formula & space group & functional & net magnetization [μB per atom] \\
\hline
Ca(BH$_{4}$)$_{2}$ (calcium tetrahydroborate) & I-42d & HSE06 & 0.00 \\
NaBa2GdTe4 & I4/mmm & r²SCAN+rVV10 & 0.00 \\
ordered LiTa$_{0.5}$Nb$_{0.5}$O$_{2}$ & P-6m2 & r2SCAN & 0.00 \\
Mn4PtGa3 & P4/mmm & r2SCAN & 0.00 \\